DFT results

## adsorbate-free Si(001)-(2×1) strained biaxially by +3.0% in the surface plane, neutral N atom on Si's site, 2.51 nm² cell
r2SCAN+rVV10 results
remark: a bare dimer is flat rather than buckled in some state; includes a rearrangement of the surface; its electronic state is in doubt; on this stretched face a flat dimer may be lower
mean nearest-neighbour N–host distance in the third atomic layer, between dimer rows: 1.85 Å